First-principles data

Task: estimate the r²SCAN result for ZrTi6Ge4 [R-3m, #166].
Answer: enthalpy of formation -0.66 eV per atom

Q: What does r²SCAN give for Mg2TaPt9 [P4/mmm, #123]?
A: The enthalpy of formation is -0.71 eV per atom.

Q: What does r²SCAN give for Ba2Au4Zn3Al [P-4m2, #115]?
A: The enthalpy of formation is -0.56 eV per atom.

Task: estimate the r²SCAN result for Ti3Ir2Zn3 [P-62m, #189].
Answer: enthalpy of formation -0.56 eV per atom